amorphous 5:1:3 indium-gallium-zinc oxide, O atom (bonded to 2 In and 2 Zn; 3.79 Å from the defect) at an O vacancy holding two H (charge 0; as two H on metals; the missing O was bonded to 2 In and 2 Zn; nearest metals In at 2.1 Å, Zn at 2.3 Å, In at 2.4 Å, Zn at 2.6 Å and Zn at 3.7 Å) | HSE06 on r2SCAN geometries (remark: such values missed their lab check; a learned potential made the glass) | quadrupole coupling C_Q of ¹⁷O: -1.90 MHz
amorphous In-Ga-Zn oxide (In:Ga:Zn = 5:1:6), O atom (bonded to 2 In and 1 Zn; to 3 In and 1 Zn without the defect; 3.37 Å from the defect) at interstitial H (charge +1; as a hydroxyl; nearest metals In at 2.6 Å, In at 2.6 Å, Zn at 2.7 Å, Zn at 2.7 Å and In at 3.0 Å) | LAK on r2SCAN geometries (remark: such values missed their lab check; a learned potential made the glass) | quadrupole coupling C_Q of ¹⁷O: 1.13 MHz
amorphous indium-zinc oxide (2:1 In:Zn), O atom (bonded to 2 In and 1 Zn; 3.07 Å from the defect) at interstitial H (charge -1; as a hydroxyl; nearest metals Zn at 2.4 Å, Zn at 2.5 Å, In at 2.7 Å, In at 2.8 Å and In at 3.0 Å) | HSE06 on r2SCAN geometries (remark: such values missed their lab check; a learned potential made the glass; metals trap two of the electrons, and in HSE06 such forms are almost never as stable as charge +1; includes a lasting rearrangement of the glass; the sign means little, as η is near 1) | quadrupole coupling C_Q of ¹⁷O: 3.21 MHz
amorphous indium-gallium oxide (3:1 In:Ga), O atom (bonded to 4 In; 3.70 Å from the defect) at an O vacancy holding two H (charge 0; as two H on metals; the missing O was bonded to 3 In and 1 Ga; nearest metals In at 2.1 Å, Ga at 2.2 Å, In at 2.3 Å, In at 2.4 Å and In at 3.3 Å) | LAK on r2SCAN geometries (remark: such values missed their lab check; a learned potential made the glass) | quadrupole coupling C_Q of ¹⁷O: -1.71 MHz
amorphous indium-zinc oxide (5:1 In:Zn), O atom (bonded to 3 In at 2.09 to 2.19 Å) (the lower in coupling of 2 such), no defects, quench #7 | r2SCAN with semicore states (remark: such values missed their lab check; a learned potential made the glass) | quadrupole coupling C_Q of ¹⁷O: -2.67 MHz
amorphous indium-gallium oxide (1:5 In:Ga), O atom (bonded to 1 In and 2 Ga; 2.86 Å from the defect) at an O vacancy holding two H (charge 0; as two H on metals; the missing O was bonded to 1 In and 2 Ga; nearest metals Ga at 1.6 Å, Ga at 2.1 Å, In at 2.4 Å, Ga at 3.2 Å and Ga at 3.6 Å) | HSE06 on r2SCAN geometries (remark: such values missed their lab check; a learned potential made the glass) | quadrupole coupling C_Q of ¹⁷O: 5.46 MHz
amorphous 1:1:2 indium-gallium-zinc oxide, O atom (bonded to 2 Ga and 1 Zn; 2.95 Å from the defect) at an O vacancy holding one H (charge -1; as H on metal; the missing O was bonded to 1 In, 1 Ga and 1 Zn; nearest metals Ga at 1.7 Å, In at 2.2 Å, Zn at 2.4 Å, Zn at 3.1 Å and Zn at 3.2 Å) | LAK on r2SCAN geometries (remark: such values missed their lab check; a learned potential made the glass; it may ionize in a larger cell; metals trap two of the electrons, and in HSE06 such forms are almost never as stable as charge +1) | quadrupole coupling C_Q of ¹⁷O: 4.15 MHz
amorphous indium-zinc oxide (1:1 In:Zn), O atom (bonded to 4 In at 2.13 to 2.32 Å), no defects, quench #7 | r2SCAN with semicore states (remark: such values missed their lab check; a learned potential made the glass) | quadrupole coupling C_Q of ¹⁷O: -3.10 MHz
amorphous In-Ga-Zn oxide (In:Ga:Zn = 2:3:1), O atom (bonded to 2 In, 1 Ga and 1 Zn at 1.96 to 2.24 Å), defect-free, quenched sample 4 | r2SCAN with semicore states (remark: such values missed their lab check; a learned potential made the glass) | quadrupole coupling C_Q of ¹⁷O: 3.09 MHz
amorphous indium-zinc oxide (1:3 In:Zn), O atom (bonded to 1 In and 3 Zn; 3.02 Å from the defect) at an O vacancy with one H 3.4 Å away (charge -1; as H on metal; the missing O was bonded to 3 In and 1 Zn; the metals nearest to the vacant site are In at 1.7 Å, Zn at 2.0 Å, Zn at 2.2 Å, Zn at 2.7 Å and Zn at 3.0 Å) | HSE06 on r2SCAN geometries (remark: such values missed their lab check; a learned potential made the glass; it may ionize in a larger cell; metals trap two of the electrons, and in HSE06 such forms are almost never as stable as charge +1) | quadrupole coupling C_Q of ¹⁷O: -2.52 MHz
amorphous gallium-zinc oxide (1:1 Ga:Zn), O atom (bonded to 1 Ga and 2 Zn; to 1 Ga and 3 Zn without the defect; 2.10 Å from the defect) at interstitial H (charge +1; as a hydroxyl; nearest metals Ga at 2.4 Å, Zn at 2.6 Å, Zn at 2.9 Å, Ga at 3.2 Å and Zn at 3.2 Å) | HSE06 on r2SCAN geometries (remark: such values missed their lab check; a learned potential made the glass; includes a lasting rearrangement of the glass) | quadrupole coupling C_Q of ¹⁷O: -3.95 MHz
amorphous In-Ga-Zn oxide (In:Ga:Zn = 4:1:1), O atom (bonded to 2 In and 1 Ga; 3.52 Å from the defect) at interstitial H (charge +1; as a hydroxyl; nearest metals Zn at 2.3 Å, Ga at 2.5 Å, In at 2.6 Å, In at 3.4 Å and In at 3.4 Å) | HSE06 on r2SCAN geometries (remark: such values missed their lab check; a learned potential made the glass; includes a lasting rearrangement of the glass) | quadrupole coupling C_Q of ¹⁷O: 4.75 MHz